We ran optB88-vdW//rev-vdW-DF2 on the reaction Ir(MeCp)(chd)* → Ir(cyclo[C(CH2)CHCHCHCH])(chd)* + H* on Ir(111) (chd: 1,3-cyclohexadiene) (remark: the same calculation in rev-vdW-DF2 missed its lab check) and found that its activation barrier from the adsorbed reactant is 0.71 eV and its energy of the transition state relative to the gas-phase reactant is -0.55 eV.

When the Cl-transfer step from adsorbed SiCl(CH₃)₃ to the Mo(110) surface, SiCl(CH₃)₃* → Si(CH₃)₃* + Cl* is calculated with r²SCAN+rVV10//rev-vdW-DF2 (remark: the same calculation in rev-vdW-DF2 missed its lab check), the activation barrier from the adsorbed reactant is 0.39 eV and the energy of the transition state relative to the gas-phase reactant is -0.41 eV.